Computed values

r2SCAN predicts that tetragonal AlPt<sub>5</sub>Sc<sub>4</sub> (P4/mmm) has a reflectance (450 nm) of 34 %, a reflectance (550 nm) of 58 %, a reflectance (633 nm) of 58 % and a reflectance (650 nm) of 61 %.
r2SCAN predicts that rhombohedral In<sub>4</sub>CuPt<sub>2</sub> (R-3m) has a reflectance (450 nm) of 52 %, a reflectance (550 nm) of 66 %, a reflectance (633 nm) of 70 % and a reflectance (650 nm) of 71 %.
r2SCAN gives TmFe4B (P6/mmm) a reflectance (450 nm) of 54 %, a reflectance (550 nm) of 57 %, a reflectance (633 nm) of 59 % and a reflectance (650 nm) of 59 %.
r2SCAN predicts that hexagonal CuScGe (P6<sub>3</sub>mc) has a reflectance (450 nm) of 48 %, a reflectance (550 nm) of 58 %, a reflectance (633 nm) of 58 % and a reflectance (650 nm) of 57 %.
r2SCAN gives tetragonal PtIrRh (I4mm) a reflectance (450 nm) of 75 %, a reflectance (550 nm) of 78 %, a reflectance (633 nm) of 78 % and a reflectance (650 nm) of 78 %.
r2SCAN predicts that orthorhombic Ga<sub>3</sub>CuCa<sub>2</sub> (Pmm2) has a reflectance (450 nm) of 42 %, a reflectance (550 nm) of 63 %, a reflectance (633 nm) of 71 % and a reflectance (650 nm) of 70 %.
r2SCAN gives La2Ni3PdGe4 (P-4m2) a reflectance (450 nm) of 40 %, a reflectance (550 nm) of 48 %, a reflectance (633 nm) of 46 % and a reflectance (650 nm) of 46 %.
r2SCAN gives monoclinic Nb<sub>10</sub>Ti (C2/m) a reflectance (450 nm) of 55 %, a reflectance (550 nm) of 52 %, a reflectance (633 nm) of 55 % and a reflectance (650 nm) of 56 %.
r2SCAN gives tetragonal In<sub>2</sub>Ag<sub>2</sub>La (I4/mmm) a reflectance (450 nm) of 39 %, a reflectance (550 nm) of 52 %, a reflectance (633 nm) of 59 % and a reflectance (650 nm) of 59 %.
r2SCAN gives tetragonal CmSi<sub>2</sub> (I4<sub>1</sub>/amd) a reflectance (450 nm) of 49 %, a reflectance (550 nm) of 54 %, a reflectance (633 nm) of 59 % and a reflectance (650 nm) of 60 %.
r2SCAN gives rhombohedral ZnCu<sub>2</sub>Si (R3m) a reflectance (450 nm) of 61 %, a reflectance (550 nm) of 72 %, a reflectance (633 nm) of 75 % and a reflectance (650 nm) of 74 %.
r2SCAN gives ScTiZn2 (Fm-3m) a reflectance (450 nm) of 49 %, a reflectance (550 nm) of 42 %, a reflectance (633 nm) of 50 % and a reflectance (650 nm) of 52 %.